Computed values

| Formula | Case | Functional | Remark | top zone-centre optical mode [cm^-1] |
|---|---|---|---|---|
| chalcopyrite SnZnAs2 | (001) plane strained biaxially by +0.5% | LDA | without LO-TO splitting | 249 |